Computed values

a-SiO₂ (4.1 OH/nm²), band of the Si-O stretch of OH bonded to Mo and Si (one mode per cell) at the reacting site before the step O-H* + O-MoCl4* → (O)2MoCl3* + HCl (earlier: MoCl5 binds at O-H and loses Cl as HCl), 1.5 nm² per periodic cell by rev-vdW-DF2 (remark: not checked against measurements; one small patch, and a learned potential made the glass; less sure, as it couples to atoms that were held) -> integrated IR absorption intensity per cell, polarised along the surface normal 40 km/mol